GGA-PBEsol predicts that NiPtCo3Mn5 (P4mm, #99) (remark: doubtful) has a DOS near EF (about ±0.2 eV) of 0.757 states/eV per atom.